| Formula | Symmetry | Method | Remark | Result |
|---|---|---|---|---|
| monoclinic V₃ZrSe₆Te₂ | Pm, no. 6 | PBE+D3(BJ) | - | mean distance from the V site to its 6 nearest neighbours 2.564 Å |
| orthorhombic Nb₃SnS₈ | Imm2, no. 44 | r2SCAN+D3(BJ)-ATM | doubtful | density of states within about 0.4 eV of the Fermi level 0.516 states/eV per atom |